DFT results

| Compound | Symmetry | Case | Theory | Result |
|---|---|---|---|---|
| PbICl | P4/nmm | gap: HSE06, wavelength: 589, thickness: 500 | r2SCAN+rVV10 with independent particles and HSE06's gap, at long wavelengths | index of refraction n(λ → ∞) at the independent-particle level 2.53; zero-frequency birefringence at the independent-particle level 0.088 |
| germanium monoxide | R3m | - | HSE06 hybrid DFT | calculated energy band gap 2.03 eV |